DFT results

- Na2LiRhCl6 (R3): MACE-MPA-0 (machine-learned potential) formation energy -1.4 eV/atom
- trigonal Cd3HgSTe3 (P3m1): GGA-PBEsol shear modulus (Hill average) 13.54 GPa, Young's modulus (Hill average) 36.85 GPa, elastic constant C11 62.35 GPa, elastic constant C12 36.94 GPa, elastic constant C13 31.19 GPa, elastic constant C33 73.56 GPa
- tetragonal Nb5In (P4/mmm), (001) biaxial strain, ε = +2.4%: GGA-PBEsol density of states within about 0.2 eV of the Fermi level 0.750 states/eV per atom, energy relative to the unstrained cell 16.66 meV/atom, mean in-plane stress, positive in tension 6.120 GPa
- Ge2SSe3 (P-1): r2SCAN+rVV10 formation energy -0.2 eV/atom